bare (111)-oriented rhodium surface, surface Rh atom (bonded to 9 Rh, and to Cl of the adsorbate; level with the adsorbate-free surface's top heavy atom; one of 3 alike) beside the adsorbed product of the step MoO2Cl2 → MoO2Cl* + Cl*, coverage 1.01 × 10¹⁴ cm⁻² by PBEsol ΔSCF on r2SCAN+rVV10 geometries (remark: its lab check passed, but had no case like this; the product may have lower forms) => Rh 3d5/2 core-electron binding energy (CEBE) from E<sub>F</sub> on a scale anchored to one measured line 306.89 eV, Rh 3d5/2 CLS relative to the substrate component -0.33 eV
cubic ScAl<sub>3</sub> (Pm-3m), free-standing [110] nanowire (d = 0.78 nm), 16 atoms/cell, cell formula Al<sub>12</sub>Sc<sub>4</sub>, 300 K, I ∥ wire axis by r2SCAN (remark: not checked against measurements; magnetic here, unlike the bulk, perhaps spuriously; functionals differ widely on its moments; its moments gain little, and may vanish with more k-points) => ballistic conductance for a Fermi level shift of -0.2 eV 3.00 G₀, ballistic conductance for a Fermi level shift of -0.1 eV 3.66 G₀, ballistic conductance for a Fermi level shift of +0.1 eV 4.80 G₀, ballistic conductance for a Fermi level shift of +0.2 eV 4.75 G₀
β-Ga<sub>2</sub>O<sub>3</sub> (C2/m), O-Al pair (O<sub>i</sub>–Al<sub>Ga</sub>), charge +1, spin 1/2, on the Ga site with 6 O at a mean 2.00 Å, about C1 symmetry, nucleus: Ga with 6 O at 1.91 to 2.09 Å, 2.91 Å from the atom with the most spin by r2SCAN on HSE06 geometries => C<sub>Q</sub>(⁶⁹Ga) -13.2 MHz, net spin within the atom's Voronoi cell -0.003 electrons
a vacancy of O at the 180° domain wall on (010) in polar orthorhombic (Pca21) HfO2, with the tetragonal pattern reversed and the polar layers in register, which is locally Pbca, charge +1, defect at (0.25, 0.75, 0.25) of the non-polar parent's cell, 3-fold O site, one defect per 53 Å² of wall by PBEsol on r2SCAN+rVV10 geometries (remark: not checked against measurements; uncorrected for its images' field, which can attract the wall) => defect–domain-wall binding energy (positive = attractive) 0.002 eV, absolute value of the defect energy difference between the two domains 0.000 eV
low-density a-InGaZnO<sub>4</sub> model with ρ = 4.75 g·cm⁻³, O atom (neighbours Zn at 1.79 Å (which has 3 O), Ga at 1.87 Å (4 O), In at 2.39 Å (6 O); 3.52 Å from the defect) at an O vacancy (charge +1; the missing O was bonded to 1 In, 1 Ga and 2 Zn; nearest metals Zn at 2.1 Å, Ga at 2.2 Å, In at 2.4 Å, Zn at 2.9 Å and Zn at 2.9 Å) by r2SCAN (remark: not checked against measurements; a learned potential made the glass; this form is never the stable one in HSE06) => ¹⁷O isotropic hyperfine coupling constant -20.4 MHz, ¹⁷O hyperfine principal value (smallest in magnitude) -12.1 MHz, oxygen-17 principal hyperfine parameter A of intermediate magnitude -12.2 MHz, oxygen-17 principal hyperfine parameter A of largest magnitude -37.0 MHz
amorphous SiO<sub>2</sub> surface bearing 4.1 OH groups per nm², AlCl3 adsorbed on a full inhibitor layer of (dimethylamino)trimethylsilane (bound by SiMe3(NMe2) + H* → SiC3H9* + C2H7N; 2.8 per nm²), 1.45 nm² periodic slab model by rev-vdW-DF2//r2SCAN+rVV10 (remark: not checked against measurements; one patch of a glass that a learned potential made; the slab has a lower form) => adsorption energy of the intact molecule, negative when bound -0.71 eV
(001)-oriented ferroelectric BaTiO<sub>3</sub> film (P4mm) sandwiched between short-circuited iridium-terminated IrAl(001) electrodes, 16 cation planes thick, ending in TiO2 below and BaO above, CsCl-type IrAl strained to fit the film, abrupt single-domain model, polarized toward the top interface, at the interface that the polarization points toward by r2SCAN+rVV10 (remark: not checked against measurements; the electrode is strained by up to 6.2%) => film–electrode spacing, measured from the outermost cations to the first electrode plane 3.17 angstrom, Δz<sub>buckling</sub> (first electrode layer) 0.04 angstrom, QTAIM charge per unit area on the closer half of the electrode -2.36 e/nm², Bader atomic charge averaged over the film's outermost O atoms -1.23 e, Δz<sub>max</sub> of the film's O beyond its outermost cations -0.17 angstrom
bare Cu(111), reaction Ru(EtCp)2 → C14H17Ru* + H* (by C-H scission; Ru(EtCp)2 = bis(ethylcyclopentadienyl)ruthenium) at a full inhibitor layer of 1,3-dimethylimidazol-2-ylidene (bound by IMe → C5H7N2* + ½ H2; 3.4 per nm²), 1.48 nm² cell by r2SCAN+rVV10 (remark: not checked against measurements; the inhibitors move aside, over an unknown barrier) => final-state energy with products adsorbed, relative to reactants at infinite separation 1.18 eV
nitrogen incorporated in place of oxygen in the amorphous In<sub>2</sub>O<sub>3</sub> network, O site, d(In–O) = 2.09, 2.10, 2.17 Å in the defect-free cell by r2SCAN (remark: a learned potential made the glass; not checked against measurements, and a related check on crystals missed; a single hole may be bound too weakly; one site in one model; in a larger cell the conduction band may take its electrons) => E<sub>c</sub> − ε(-1/0) -0.45 eV, ε(-1/0) − E<sub>v</sub> 1.40 eV
Mg-doped polar orthorhombic ZrO<sub>2</sub> (Pca2₁) with Mg on 3.12% of cation sites and charge-compensating vacancies on 1.56% of O sites, (001) thin film under +2% epitaxial strain, equal biaxial, one Zr<sub>31</sub>MgO<sub>63</sub> SQS supercell, single-domain, Cartesian 1 along the longest lattice vector of the polar cell, 3 along +P with fluorite as the zero of polarization by PBEsol (remark: not checked against measurements) => e33 piezoelectric coefficient -2.00 C m⁻², e31 piezoelectric coefficient -2.71 C m⁻², e32 piezoelectric coefficient -2.05 C m⁻², e15 piezoelectric coefficient -0.52 C m⁻², e24 piezoelectric coefficient 0.58 C m⁻²
monolayer MoS2, with one top S in 16 missing, etch step SOCl2(g) → Cl (on 3 Mo) + SOCl (near the surface, with no covalent bond to it) (SOCl2 breaking its S-Cl bond), lateral cell size: 1.40 nm² by RPBE//r2SCAN+rVV10 (remark: not checked against measurements) => E<sub>ads</sub> of the reactant (negative if bound) 0.24 eV
layer of atomically adsorbed fluorine on the (010) face of NiSi terminated by Ni and Si (indexed with b < a < c), periodic surface cell of 1.16 square nanometres by RPBE//rev-vdW-DF2 (remark: not checked against measurements; the surface itself rearranges; at best metastable in rev-vdW-DF2; may be far too high, as forms that rebuild the surface were set aside) => ΔE<sub>f</sub> per adsorbate at 13.9 nm^-2 vs. F<sub>2</sub>(g), mean -3.38 eV, ΔE<sub>f</sub> per adsorbate at 14.7 nm^-2 vs. F<sub>2</sub>(g), mean -3.24 eV
freestanding anatase-phase (I41/amd) TiO<sub>2</sub> nanosheet with (101) faces and 5 cation layers, uncovered surfaces by r2SCAN+rVV10 (remark: not checked against measurements) => cation interlayer distance d_1,2, counted from the surface and averaged over the two sides of the slab 3.517 angstrom, cation interlayer distance d_2,3, counted from the surface and averaged over the two sides of the slab 3.495 angstrom
4H-SiC(0001), with one OH on each top Si atom, reaction O-H* + RuO4 → O-RuO3(OH)*, 0.98 nm² cell, gas at 10 Pa by transition-state theory on optB88-vdW//r2SCAN+rVV10 (remark: r2SCAN+rVV10 missed its lab check on sticking probabilities; a higher saddle may lie on the way; an electron probably moves on adsorption; on the hexagonally stacked one of this polytype's two terraces; the path was followed in a higher electronic state; the product can fall back, so it assumes a further step that takes 1 s) => log10 of the site-normalized net reaction rate in s⁻¹ at 150 °C, with competing channels neglected -21.6, log10 of the site-normalized net reaction rate in s⁻¹ at 250 °C, with competing channels neglected -19.9, log10 of the site-normalized net reaction rate in s⁻¹ at 350 °C, with competing channels neglected -18.7, log10 of the site-normalized net reaction rate in s⁻¹ at 450 °C, with competing channels neglected -17.8
bare Si(001)-2×1, band of the P-H stretch of PH2 bonded to Si (2 modes per cell) at the reacting site after the step PH3(g) → PH2* + H* (at the two atoms of one dimer (bare Si and bare Ge)), slab model with a cell area of 2.4 nm² by rev-vdW-DF2 (remark: the product may have lower forms) => mean bond distance of the stretching bonds 1.439 angstrom
diffusion of the Si self-interstitial along the coincidence interface of Si-terminated CoSi2(111) with N-terminated WC-type TaN(0001), surface cell ratio 7:12, misorientation 10.9°, ε1 = -2.2% and ε2 = -2.2% in TaN by r2SCAN (remark: this method missed its lab check; an idealized interface; a path might leave an antisite behind; a lower structure may exist; the clean interface may be only metastable) => migration energy along [-101] 2.20 eV, migration energy along [1-21] 2.20 eV
gas-phase reaction P(NiPr2)3 → P(NiPr2)2 + NiPr2 by a collision-limit estimate on ωB97M(2)//PBE0-D3(BJ) (remark: not checked against measurements) => upper-bound log10 k(p→∞) at 200 °C, with k in s⁻¹ -4.9, upper-bound log10 k(p→∞) at 300 °C, with k in s⁻¹ -0.2, upper-bound log10 k(p→∞) at 400 °C, with k in s⁻¹ 3.1
amorphous In-Ga-Zn oxide (In:Ga:Zn = 3:1:1), O atom (bonded to 2 In and 2 Ga; 3.75 Å from the defect) at interstitial H (charge -1; as a hydroxyl; nearest metals In at 2.7 Å, In at 2.7 Å, In at 3.0 Å, In at 3.3 Å and In at 3.5 Å) by HSE06 on r2SCAN geometries (remark: such values missed their lab check; a learned potential made the glass; it may ionize in a larger cell; metals trap two of the electrons, and in HSE06 such forms are almost never as stable as charge +1) => ¹⁷O quadrupolar coupling constant C_Q 2.16 MHz
CH<sub>3</sub>/C54-TiSi<sub>2</sub>(001), clean surface, associative (non-dissociative) adsorption at 0.64 nm⁻² by optB88-vdW (remark: not checked against measurements; the thin slab distorts; the surface is metastable, as it has a lower form) => adsorbate binding energy E<sub>b</sub> (more negative = stronger binding) -2.31 eV
reaction Ru(C6H6)(tmm)(g) + 4 O2(g) → Ru(s) + C6H6(g) + 4 CO2(g) + 3 H2(g), tmm: trimethylenemethane by ωB97M-V with measured sublimation enthalpies (remark: this method missed its lab check) => heat of reaction at 298 K (ΔH) -18.55 eV
gaseous Ta(CH3CH(CH3)O)Cl4 by ωB97X-D3(BJ) => μ 4.28 D
F_O defect in a-In-Ga-Zn-O with a cation ratio of In:Ga:Zn = 3:1:2, q = +1, In–F–In bridging fluoride, bond lengths 2.09 and 2.37 Å by r2SCAN (remark: a learned potential made the glass) => largest harmonic vibrational wavenumber with only the defect atoms free to move 417 cm-1, Bader effective charge of that F -0.80 e
orthorhombic AlCu<sub>3</sub> (Pmmn), Al interstitial (Al<sub>i</sub>), true (non-split) interstitial in an open site, lowest found of this kind, a shorter than b by r2SCAN => relaxation volume in a 128-site supercell 25.1 Å^3
amorphous In-Zn-O with In:Zn = 1:2, O atom (neighbours Zn at 1.95 Å (which has 4 O), Zn at 2.12 Å (5 O), In at 2.16 Å (5 O), In at 2.17 Å (5 O); 3.87 Å from the defect) at interstitial H (charge -1; as H on metal; nearest metals Zn at 1.6 Å, In at 2.0 Å, Zn at 2.3 Å, Zn at 2.8 Å and In at 3.3 Å) by r2SCAN ΔSCF (remark: not checked against measurements; a learned potential made the glass; usually not the lowest form at this charge; without the cell's charged background, about 0.2 eV higher per unit of positive charge) => O 1s core-level shift (CLS) from the mean O binding energy in the pristine film -0.18 eV
the gas-phase dissociative ionization e⁻ + HfOF → HfO⁺ + F + 2 e⁻ by CCSD(T)//ωB97X-D3(BJ) (remark: not checked against measurements) => thermodynamic threshold (T = 0 K) 13.56 eV
the gas-phase dissociative ionization e⁻ + PH(OH) → P(OH) + H⁺ + 2 e⁻ by B2GP-PLYP-D3(BJ)//ωB97X-D3(BJ) (remark: not checked against measurements) => thermodynamic threshold (T = 0 K) 16.60 eV
splitting of surface-bound CH<sub>3</sub>N into surface-bound CH<sub>2</sub>N and one hydrogen adatom on the (001) face of beta-Mo<sub>2</sub>N terminated by molybdenum and nitrogen by rev-vdW-DF2 => stretched C-H bond length in the TS geometry (bond breaking) 1.65 angstrom, imaginary frequency of the transition state (magnitude, rigid slab) 800 cm-1, transition-state net Bader charge of the adsorbate -1.03 e, ZPE(TS) − ZPE(reactant state) -0.12 eV
gas-phase dissociative ionization e⁻ + PhSH → C6H5S (SMILES [S]c1ccccc1) + H⁺ + 2 e⁻, parent molecule: benzenethiol by ωB97M-V//ωB97X-D3(BJ) (remark: not checked against measurements) => thermodynamic threshold (T = 0 K) 16.83 eV
the gas-phase dissociation InH3 → InH2 + H by PBE0-D3(BJ)//ωB97X-D3(BJ) (remark: not checked against measurements) => bond dissociation energy D_0 2.91 eV
cubic Ir (Fm-3m), Os_Ir at the 1/2⟨110⟩ edge dislocation, b = 1/2⟨110⟩, line direction ⟨112⟩, slip plane (111), defect spacing of 9.4 Å along the line by RPBE on PBEsol geometries (remark: the same calculation in r2SCAN missed its lab check in other metals) => dislocation binding energy E<sub>b</sub> (E<sub>b</sub> > 0 means attraction) 0.03 eV
antipolar orthorhombic (Pbca) Hf0.5Zr0.5O2 with Ga on 6.25% of the cation sites and compensating vacancies on 1.56% of the O sites, stress-free, one quasi-random Hf15Zr15Ga2O63 cell by r2SCAN+rVV10 => effective coordination number of Ga 5.0, average first-shell bond length of Ga 1.983 angstrom, effective coordination number of Hf 6.8, average first-shell bond length of Hf 2.132 angstrom, effective coordination number of Zr 6.7, average first-shell bond length of Zr 2.141 angstrom
decomposition of chemisorbed or physisorbed SiCl<sub>2</sub>N(CH<sub>3</sub>)<sub>2</sub> to surface-bound SiClN(CH<sub>3</sub>)<sub>2</sub> and Cl on Co/Si-terminated CoSi(100) by rev-vdW-DF2 (remark: not checked against measurements) => ΔE<sub>r</sub> (each adsorbed species calculated separately) 0.26 eV